Simulation summary

formula, system, theory, remark, result
gaseous c-C3H6, name: cyclopropane, ωB97X-D3(BJ), -, distance between bonded carbon and hydrogen atoms 1.083 Å; C–C bond distance 1.502 Å
C on Si's site with added H near the interface of HfO2/SiO2 on Si0.75Ge0.25(001) strained to Si, "3.1 Å into Si0.75Ge0.25 from interface 1 (top (001) face of Si0.75Ge0.25, in contact with SiO2)", r2SCAN, one site in one model; this method missed its lab check, "length of the C-H bond, charge 0 1.119 Å; harmonic-approximation C-H stretch wavenumber ν̃ at q = 0 2604 cm-1; C-H stretching-mode wavenumber including anharmonicity, charge state 0 2267 cm-1; harmonic vibrational frequency of the C-D stretch, charge 0 1912 cm-1; C-D local vibrational mode (LVM) frequency with anharmonic correction, charge state 0 1741 cm-1"
gaseous i-C3F7OCH3, name: heptafluoroisopropyl methyl ether, ωB97X-D3(BJ), -, distance between bonded carbon and hydrogen atoms 1.099 Å; shortest C–O bond distance 1.358 Å; max. C-O bond distance 1.436 Å; shortest C–F bond distance 1.340 Å; max. C-F bond distance 1.376 Å; C–C bond distance 1.562 Å
gaseous C2HF⁺, "doublet, cation of: fluoroacetylene", ωB97X-D3(BJ), -, distance between bonded carbon and hydrogen atoms 1.081 Å; C–C interatomic distance 1.238 Å; distance between bonded carbon and fluorine atoms 1.218 Å